Computed values

We ran HSE06 on Cu3Ni4Co (P3m1) and found that its net magnetization is 0.70 μB per atom.
When the (110) InFe2Nb surface (Fm-3m) (8.6 Å slab) is calculated with r2SCAN, the net magnetization is 1.10 μB per atom.
We ran PBEsol+SOC on Fe3VTa2 (P63/mmc) and found that its net magnetization is 0.36 μB per atom.
We ran PBEsol on the (001) surface of FeAs4 (C2/m) (4.6 Å film) and found that its net magnetization is 0.19 μB per atom.
When a film with its surfaces parallel to the (001) planes of RuCaO3 (around 8 Å in thickness) is calculated with PBEsol (remark: doubtful), the net magnetization is 0.21 μB per atom.
When the (101) Au4MnHf surface (P4/mmm) (9.6 Å slab) is calculated with MS-B86bl, the net magnetization is 0.72 μB per atom.
We ran rev-vdW-DF2 on an atomically thin sheet of CrPS4 (C2/m) (layer count 2) and found that its net magnetization is 0.50 μB per atom.
We ran r2SCAN on the (0001) Ga2Mn2Si surface (P-3m1) (14.9 Å slab) and found that its net magnetization is 1.02 μB per atom.
We ran PBEsol on IrCrTiHf (I4/mmm) and found that its net magnetization is 0.12 μB per atom.
We ran HSE06 on a film with its surfaces parallel to the (001) planes of Ni2Co (thickness ≈ 12 Å, indexed as {111} in the underlying cubic cell, Fe substituted for the outermost Ni) and found that its net magnetization is 1.71 μB per atom.
When the (010) surface of FeBi2F8 (C2/m) (11.0 Å film) is calculated with HSE06, the net magnetization is 0.36 μB per atom.
When CdMn3Ge2 (P6/mmm) is calculated with r2SCAN+rVV10, the net magnetization is 1.50 μB per atom.
When the (10-10) VRbBr3 surface (P63/mmc) (12.7 Å slab) is calculated with r2SCAN, the net magnetization is 0.60 μB per atom.
We ran LDA on the (0001) surface of UPt3 (P63/mmc) (7.4 Å film) and found that its net magnetization is 0.37 μB per atom.
We ran PBEsol on a film with its surfaces parallel to the (100) planes of Ni5Pd7 (thickness ~11 Å, Co replacing the outermost Ni atoms) and found that its net magnetization is 0.60 μB per atom.
When the (110) CuNi3 surface (P4/mmm) (7.0 Å slab) is calculated with HSE06 (remark: doubtful: the run may have ended in a false, metastable or unconverged electronic or spin state), the net magnetization is 0.66 μB per atom.
We ran PBEsol on Pt2CoFe2Mn (P4mm) (remark: doubtful) and found that its net magnetization is 0.92 μB per atom.
When SnVO4 (I41md) is calculated with PBEsol, the net magnetization is 0.17 μB per atom.
When Pt6MoCr (P-6m2) is calculated with PBEsol+SOC, the net magnetization is 0.36 μB per atom.
When the (110) Sn4MnTe5 surface (I4) (20.7 Å slab) is calculated with r2SCAN (remark: not the ground state), the net magnetization is 0.50 μB per atom.
We ran HSEsol on Mn2Hg5 (P4/mbm) and found that its net magnetization is 1.26 μB per atom.
We ran r2SCAN on the (100) surface of Gd2BiO2 (I4/mmm) (3.9 Å film) and found that its net magnetization is 2.87 μB per atom.
We ran PBEsol on the (10-10) SnFe5 surface (P-3m1) (7.1 Å slab) and found that its net magnetization is 2.02 μB per atom.
We ran r2SCAN on SnAuU (P63/mmc) and found that its net magnetization is 1.03 μB per atom.